Compound; Case; Theory; Remark; Result
reconstructed adsorbate-free β-Si3N4(0001); one impact of a neutral 15 eV Ar atom, perpendicular impact aimed 0.1 Å from the highest Si atom, trajectory 0.10 Å from an Si lying 0.6 Å below the top and 1.66 Å from an N at the top, slab temperature 0 K, depth increasing into the slab from zero at the host's highest atom, negative above it; r²SCAN molecular dynamics; one trajectory, not a mean; "gain in potential energy (at 68 fs) 8.65 eV; gain in potential energy (at 87.8 fs) 7.58 eV; gain in potential energy (at 106.7 fs) 4.59 eV; gain in potential energy (at 125.1 fs) 4.50 eV; gain in potential energy (at 167.2 fs) 4.49 eV"
H-terminated Si(100)-(2×1) (one H per dimer atom) after addition of 5.1 HF per nm²; recoil ejection of SiF3 from the surface, T = 0 K, supercell area 1.18 nm², one trajectory following a 5.412 eV outward normal recoil of the whole SiF3 species, with its Si atom 1.48 Å deeper than the topmost atom and 1 Si–Si bond to the surface; r²SCAN molecular dynamics; -; "gain in potential energy (at 298.3 fs) 4.14 eV; gain in potential energy (at 430.3 fs) 4.14 eV"
reconstructed F-terminated amorphous SiO2; one impact of a neutral 50 eV Ar atom, θ = 0°, impact point 0.1 Å from the uppermost Si atom, impact parameter 0.89 Å to an F at +0.8 Å and 0.10 Å to an Si at −0.4 Å relative to the top, T_s = 0 K, depth positive below the highest host atom, negative above; r²SCAN molecular dynamics; "one trajectory, not a mean; a learned potential made the glass"; "gain in potential energy (at 0.8 fs) -0.01 eV; gain in potential energy (at 5 fs) 0.11 eV; gain in potential energy (at 9.2 fs) 1.59 eV; gain in potential energy (at 13.6 fs) 9.08 eV; gain in potential energy (at 18.7 fs) 10.74 eV; gain in potential energy (at 24.7 fs) 15.69 eV"
initially bare amorphous InGaZnO4, then modified (added HCl: 3.4 per nm²); recoil ejection of Cl from the surface, kick along the outward normal to the Cl atom, which has 1 Cl-In bond to the surface and lies 0.01 Å below the highest atom, 1.16 nm² cell at 0 K, one trajectory after a recoil of 4.921 eV; r²SCAN molecular dynamics; "the fragment may still share charge with the slab where its flight was stopped; a learned potential made the glass"; "gain in potential energy (at 10.3 fs) 0.57 eV; gain in potential energy (at 20.8 fs) 1.37 eV; gain in potential energy (at 34.3 fs) 2.13 eV; gain in potential energy (at 47.8 fs) 2.64 eV; gain in potential energy (at 64.3 fs) 3.01 eV; gain in potential energy (at 82.3 fs) 3.26 eV"
S/Mo(100) at a coverage of 7.6 atoms/nm²; recoil ejection of S from the surface, single trajectory, topmost S bonded to 5 Mo atoms of the slab and given 5.938 eV of kinetic energy along the outward normal, 0.79 nm² supercell, T = 0 K; r²SCAN molecular dynamics; -; "gain in potential energy (at 9 fs) 0.78 eV; gain in potential energy (at 19.42 fs) 2.37 eV; gain in potential energy (at 32.62 fs) 3.87 eV; gain in potential energy (at 47.56 fs) 4.68 eV; gain in potential energy (at 71.45 fs) 5.04 eV; gain in potential energy (at 101.17 fs) 5.04 eV"
Ge(100)-(2×1):Cl with one Cl per dimer Ge atom; recoil ejection of Ge from the surface, single MD trajectory, 10.42 eV outward normal recoil of Ge (4 Ge-Ge surface bonds, depth 3.28 Å below the top atom), cell area 1.28 nm², 0 K; r²SCAN molecular dynamics; -; "gain in potential energy (at 100.35 fs) 5.87 eV; gain in potential energy (at 120.03 fs) 6.51 eV; gain in potential energy (at 141.93 fs) 7.30 eV; gain in potential energy (at 171.52 fs) 7.80 eV; gain in potential energy (at 202.78 fs) 7.70 eV; gain in potential energy (at 238.51 fs) 7.91 eV"
rearranged form of bare monoclinic HfO2(001), then modified (O replaced by 2 F: 0.9 per nm²); recoil ejection of HfF from the surface, kick along the outward normal to the group HfF as a whole with ligands that it shared with its neighbours, which has 5 Hf-O and 1 F-Hf bonds to the surface and whose Hf lies 1.20 Å below the highest atom, 1.06 nm² cell at 0 K, one trajectory after a recoil of 18.98 eV; r²SCAN molecular dynamics; -; "gain in potential energy (at 120.42 fs) 12.21 eV; gain in potential energy (at 151.15 fs) 12.86 eV; gain in potential energy (at 185.5 fs) 13.05 eV; gain in potential energy (at 226.62 fs) 13.80 eV; gain in potential energy (at 271.46 fs) 14.41 eV"